Simulation summary

Fm-3m LiBr(100)/F-43m GaAs(100) heterojunction, fit 2; r2SCAN+rVV10 with HSE06 band edges; VBO (LiBr relative to GaAs) -2.70 eV; CBO (LiBr relative to GaAs) 2.12 eV
I4/mmm Ba4As2O(001)/Fd-3m Si(100) heterojunction; r2SCAN+rVV10 with HSE06 band edges; VBO (Ba4As2O relative to Si) -0.345 eV; CBO (Ba4As2O relative to Si) -0.328 eV
Cmce P(010) on P63mc GaN(11-20); r2SCAN+rVV10 with HSE06 band edges; VBO (P relative to GaN) 2.07 eV; CBO (P relative to GaN) -0.737 eV
F-43m ZnS(110)/I4/mmm Ba4Sb2O(001) heterojunction, fit 2; r2SCAN+rVV10 with HSE06 band edges; VBO (ZnS relative to Ba4Sb2O) -1.89 eV; CBO (ZnS relative to Ba4Sb2O) 0.560 eV
Pmc21 AlInN2(100) [wurtzite (11-20)]/Pm-3m CsBr(110) heterojunction; r2SCAN+rVV10 with HSE06 band edges; VBO (AlInN2 relative to CsBr) 1.24 eV; CBO (AlInN2 relative to CsBr) -1.81 eV
Fm-3m PbS(110)/Fddd RuAl2(001) heterojunction; r2SCAN+rVV10 with HSE06 band edges; VBO (PbS relative to RuAl2) -0.777 eV; CBO (PbS relative to RuAl2) -0.927 eV
F-43m SiC(110)/P-3m1 SrMg2As2(0001) heterojunction; r2SCAN+rVV10 with HSE06 band edges; VBO (SiC relative to SrMg2As2) -0.390 eV; CBO (SiC relative to SrMg2As2) -0.0242 eV
P-3m1 CaZn2As2(0001)/R-3c Al2O3(01-12) heterojunction, fit 2; r2SCAN+rVV10 with HSE06 band edges; VBO (CaZn2As2 relative to Al2O3) 4.10 eV; CBO (CaZn2As2 relative to Al2O3) -2.88 eV
P-3m1 HfS2(0001)/R-3c GaF3(0001) heterojunction; r2SCAN+rVV10 with HSE06 band edges; VBO (HfS2 relative to GaF3) 6.61 eV; CBO (HfS2 relative to GaF3) 0.693 eV
Fm-3m CaF2(110)/P4/nmm SnO(001) heterojunction; r2SCAN+rVV10 with HSE06 band edges; VBO (CaF2 relative to SnO) -4.48 eV; CBO (CaF2 relative to SnO) 4.77 eV
Pmmm KAuO2(001) on Fddd RuAl2(111); r2SCAN+rVV10 with HSE06 band edges; VBO (KAuO2 relative to RuAl2) -1.19 eV; CBO (KAuO2 relative to RuAl2) 1.12 eV
F-43m SiC(110) on Pm-3m KZnF3(100); r2SCAN+rVV10 with HSE06 band edges; VBO (SiC relative to KZnF3) 3.96 eV; CBO (SiC relative to KZnF3) -0.189 eV
F-43m CuCl(110)/P4/nmm AgLaOS(001) heterojunction; r2SCAN+rVV10 with HSE06 band edges; VBO (CuCl relative to AgLaOS) -0.635 eV; CBO (CuCl relative to AgLaOS) -0.665 eV
P63/mmc InGaO3(0001) on P-3m1 Pr2O2S(0001); r2SCAN+rVV10 with HSE06 band edges (remark: 4f levels left out); VBO (InGaO3 relative to Pr2O2S) -1.05 eV; CBO (InGaO3 relative to Pr2O2S) -1.63 eV
Cmcm DyCl3(021)/Fd-3m Si(111) heterojunction, fit 2; r2SCAN+rVV10 with HSE06 band edges (remark: 4f levels left out); VBO (DyCl3 relative to Si) -3.21 eV; CBO (DyCl3 relative to Si) 0.455 eV
F-43m BeS(110) on Fm-3m BaTe(100); r2SCAN+rVV10 with HSE06 band edges; VBO (BeS relative to BaTe) -1.47 eV; CBO (BeS relative to BaTe) 0.564 eV
Fm-3m PbF2(110)/Fm-3m SrF2(110) heterojunction, fit 2; r2SCAN+rVV10 with HSE06 band edges; VBO (PbF2 relative to SrF2) 2.37 eV; CBO (PbF2 relative to SrF2) -1.27 eV
P-4m2 AlInAs2(001) [zincblende (100)]/P4/nmm LaSF(101) heterojunction, fit 3; r2SCAN+rVV10 with HSE06 band edges; VBO (AlInAs2 relative to LaSF) 1.82 eV; CBO (AlInAs2 relative to LaSF) 0.868 eV
Fm-3m K2S(111)/P63/mmc WSe2(0001) heterojunction; r2SCAN+rVV10 with HSE06 band edges; VBO (K2S relative to WSe2) 0.623 eV; CBO (K2S relative to WSe2) 2.56 eV
Fm-3m RbI(100)/R-3 BaSnF6(10-10) heterojunction; r2SCAN+rVV10 with HSE06 band edges; VBO (RbI relative to BaSnF6) 5.21 eV; CBO (RbI relative to BaSnF6) 2.06 eV
P21/c As2Se3(010)/F-43m TmNiSb(110) heterojunction; r2SCAN+rVV10 with HSE06 band edges (remark: 4f levels left out); VBO (As2Se3 relative to TmNiSb) -0.926 eV; CBO (As2Se3 relative to TmNiSb) 0.655 eV
R-3m CaGa2As2(11-20)/Pbcn CaB2O4(101) heterojunction; r2SCAN+rVV10 with HSE06 band edges; VBO (CaGa2As2 relative to CaB2O4) 4.93 eV; CBO (CaGa2As2 relative to CaB2O4) -1.89 eV
I-43d Sc4C3(110)/Fm-3m PbSe(110) heterojunction; r2SCAN+rVV10 with HSE06 band edges; VBO (Sc4C3 relative to PbSe) 0.633 eV; CBO (Sc4C3 relative to PbSe) 1.29 eV
R-3m NaYS2(0001)/P63/mmc BaAgSb(10-10) heterojunction; r2SCAN+rVV10 with HSE06 band edges; VBO (NaYS2 relative to BaAgSb) -2.05 eV; CBO (NaYS2 relative to BaAgSb) 0.780 eV
Fd-3m ZnCr2O4(111)/P63/mmc WSe2(0001) heterojunction; r2SCAN+rVV10 with HSE06 band edges; VBO (ZnCr2O4 relative to WSe2) -1.44 eV; CBO (ZnCr2O4 relative to WSe2) 1.40 eV
I-42m Cu2CdSnS4(001)/C2/c Ba2ZnO3(001) heterojunction; r2SCAN+rVV10 with HSE06 band edges; VBO (Cu2CdSnS4 relative to Ba2ZnO3) 0.666 eV; CBO (Cu2CdSnS4 relative to Ba2ZnO3) -2.73 eV
Fm-3m Li2O(111) on R-3m SrCN2(11-20); r2SCAN+rVV10 with HSE06 band edges; VBO (Li2O relative to SrCN2) -0.149 eV; CBO (Li2O relative to SrCN2) 2.11 eV
P-4m2 InGaP2(112) [zincblende (110)] on I-42d CuGaS2(101), fit 2; r2SCAN+rVV10 with HSE06 band edges; VBO (InGaP2 relative to CuGaS2) 0.204 eV; CBO (InGaP2 relative to CuGaS2) -0.199 eV
P63/mmc Na3Sb(10-11)/I-42d CuGaSe2(103) heterojunction; r2SCAN+rVV10 with HSE06 band edges; VBO (Na3Sb relative to CuGaSe2) 0.860 eV; CBO (Na3Sb relative to CuGaSe2) 0.384 eV
Fm-3m PbF2(111)/P63mc BeO(11-20) heterojunction; r2SCAN+rVV10 with HSE06 band edges; VBO (PbF2 relative to BeO) 0.0641 eV; CBO (PbF2 relative to BeO) -4.10 eV
Cmce P(010) on P-43m Cu3NbSe4(110); r2SCAN+rVV10 with HSE06 band edges; VBO (P relative to Cu3NbSe4) 0.425 eV; CBO (P relative to Cu3NbSe4) -1.33 eV
I-4 ZnGa2Se4(100) on F-43m GaP(100); r2SCAN+rVV10 with HSE06 band edges; VBO (ZnGa2Se4 relative to GaP) 0.0793 eV; CBO (ZnGa2Se4 relative to GaP) 0.295 eV